First-principles data

C6H4CdN6O8Pb2 (C2/c, no. 15) by r2SCAN+rVV10 → energy spacing of the two uppermost valence bands 0.00 eV
U2AsON (P3m1, no. 156) by r²SCAN → 400–700 nm absorption cross section per volume of a sphere in water in the small-particle limit 12 μm²/μm³, 700–1350 nm absorption cross section per volume of a sphere in water in the small-particle limit 7.2 μm²/μm³
Ba2RuRhGa6 (Immm) by r²SCAN → main component Vzz of the EFG tensor at Ba 2.25 ×10²¹ V/m², (Vxx − Vyy)/Vzz at the Ba site 0.88, Ba quadrupolar coupling magnitude 12.8 MHz, highest pure quadrupole resonance frequency of barium 7.21 MHz, main component Vzz of the EFG tensor at Ru -4.77 ×10²¹ V/m², (Vxx − Vyy)/Vzz at the Ru site 0.77
Ta14WIr (Cmmm) by r²SCAN → formation enthalpy -0.13 eV/atom
cerium uranium oxide CeU2O7 (C2/m, no. 12) by r2SCAN+U shifted to the HSE06 gap → n(589 nm) at 32° from the a axis 2.71, index of refraction at 589 nm along a principal axis tilted 32° from b 2.74, refractive index at 589 nm approximately along c* 3.37
intermetallic Y2Pd3Al (P63/mmc, no. 194) by r²SCAN → electronic DOS at the Fermi energy 0.58 per eV per atom
titanium chromium boride TiCr2B2 (I4/mmm, no. 139) by r²SCAN → shortest B–B distance 1.71 Å, first-neighbor distance r(Cr–B) 2.21 Å, first-neighbor distance r(Ti–B) 2.45 Å
intermetallic TaCoNiRh (Pmmm, no. 47) by r²SCAN → Ta local moment -0.20 Bohr magnetons, Co local moment 1.01 Bohr magnetons, Ni local moment 0.20 Bohr magnetons, Rh local moment 0.12 Bohr magnetons
intermetallic Sr3Pd2Al2 (Pbcm, no. 57) by r²SCAN → mean Sr Bader volume 21.5 Å3, mean Pd Bader volume 33.9 Å3, mean Al Bader volume 26.7 Å3
intermetallic LaYSc6 (P-6m2, no. 187) by r²SCAN → CIELAB lightness L* 81, redness (a*) -1, CIE 1976 b* coordinate -2, CIELAB chroma 3
Zr3IrPtAuZn3 (P-6) by r²SCAN → Im ε_inter at ħω = 0.5 eV 115, Im ε_inter at ħω = 0.75 eV 47, Im ε_inter at ħω = 1 eV 22, Im ε_inter at ħω = 1.25 eV 19, Im ε_inter at ħω = 1.5 eV 18, Im ε_inter at ħω = 2 eV 25
W2MoSe2S4 (P3m1, no. 156) by r2SCAN+rVV10 → hole effective mass in the ab plane 0.71 m0, hole effective mass along the c axis 2.5 m0